## gaseous ZrCl4(SMe2)⁻, doublet, anion of: tetrachloro(dimethyl sulfide)zirconium
ωB97X-D3(BJ) results
Zr partial atomic charge (Hirshfeld): 0.29 e
lowest Hirshfeld partial charge on any Cl atom: -0.37 e
highest net charge on an individual chlorine atom from Hirshfeld population analysis: -0.32 e
Hirshfeld charge on the dimethyl sulfide ligand: 0.06 e
Hirshfeld spin population ρ$_{spin}$(Zr): 0.79
minimum Cl atomic spin population (Hirshfeld): 0.02

## α-quartz GeO2 (P3121), interstitial Na, in the growth that favours it most, with chemical potentials relative to the elements of -2.09 eV for Na
r2SCAN with HSE06 band edges results
remark: a lower state may be missing; not checked against measurements
defect formation energy ΔH$_{D}$,q (q = +1, E$_{F}$ = E$_{V}$): -3.23 eV
formation energy with the Fermi level at midgap: -0.49 eV

## reaction Ru(C6H6)(tmm)(g) + 4 O2(g) → Ru(s) + C6H6(g) + 4 CO2(g) + 3 H2(g), tmm: trimethylenemethane
CCSD(T) with measured sublimation enthalpies results
reaction enthalpy at 298 K: -18.43 eV

## In$_{2}$O$_{3}$ in the amorphous phase, O atom (bonded to 4 In at 2.14 to 2.35 Å), sample 1, generated by quenching, no defect introduced
HSE06 on r2SCAN geometries results
remark: such values missed their lab check; a learned potential made the glass
¹⁷O NMR quadrupolar coupling parameter C_Q: -2.32 MHz

## CoSi (P2$_{1}$3), randomly distributed Co vacancies, 24% of Co sites, equivalent to 12.0 per 100 total lattice sites
DFT (PBEsol) results
typical nearest-neighbour Co–Co separation: 2.65 angstrom
typical distance d(Co–Si) to the closest Si atom: 2.26 angstrom
typical nearest-neighbour Si–Si separation: 2.57 angstrom

## dissociative ionization of gas-phase PdOCl by electron impact to give PdCl⁺ + O + 2e⁻
B2GP-PLYP-D3(BJ)//ωB97X-D3(BJ) results
remark: not checked against measurements
thermochemical reaction threshold ΔE(0 K): 12.21 eV

## InGaZnO$_{4}$ in the amorphous phase, Ga atom (neighbours O at 1.82, 1.90, 1.93 and 2.16 Å; H at 1.79 Å; nearest metal Zn at 2.99 Å; 1.79 Å from the defect) at an O vacancy holding one H (charge +1; as H on metal; the missing O was bonded to 1 In, 2 Ga and 1 Zn; nearest metals Ga at 1.9 Å, Zn at 2.1 Å, In at 2.3 Å, Ga at 2.5 Å and Ga at 2.9 Å)
HSE06 on r2SCAN geometries results
remark: such values missed their lab check; a learned potential made the glass
⁷¹Ga quadrupolar coupling constant C_Q: 21.2 MHz
η (EFG): 0.69

## β-Si$_{3}$N$_{4}$(0001) with 6.0 NH$_{2}$/nm² and 6.0 NH/nm², band of the scissor of NH2 bonded to Si (7 modes per cell) at the reacting site before the step N-H* + MoF6 → N-MoF5* + HF, 1.5 nm² per periodic cell
DFT (PBEsol) results
remark: such values missed their lab check in r2SCAN+rVV10
harmonic band position averaged over modes with intensities as weights: 1446 cm^-1